DFT results

At the PET-MAD-S 1.6 (machine-learned potential) level, In4GaAs3N2 [C2/m] shows a volume per atom of 18.5 A^3/atom.

At the DFT-r2SCAN level, the neutral Zr_Hf defect in HfZr2Zn3 [P4/mmm, tetragonal] (pure-element reservoirs, 24-atom supercell) shows a formation enthalpy of -0.17 eV.